Calculated properties

Formula	Space group	System	Functional	Remark	Result
Cu3AsO2Se2	C2	-	r²SCAN	-	average of the 4 shortest interatomic distances from the O site 2.091 angstrom
Mg3Pd6Ag2Au	C2/m	+1.6% biaxial strain in the (001) plane, other dimensions held	EAM (force field)	doubtful: it relaxed to a cell whose proportions differ from the given one's by over 8%; without LO-TO splitting	maximum zone-center phonon frequency (no LO-TO splitting) 319 cm^-1
monoclinic KRbSrCd2S4	Cm	-	PET-OMat-S+D3(BJ) (machine-learned potential)	-	isotropic shear modulus μ (Hill approximation) 14.49 GPa; Young's modulus E in the Hill approximation 36.95 GPa; max. Γ phonon freq. (computed cell) 297.4 cm^-1; Rb2SrCd2S4–K2SrCd2S4 mixing energy (C2/m endmembers as reference) 1.361 meV/atom; Hill-averaged Poisson ratio 0.275; longitudinal sound speed in the polycrystalline material 3.507 km/s
trigonal intermetallic Co2Sn3	P-3m1	-	HISS	-	calculated bandgap energy 0.0 eV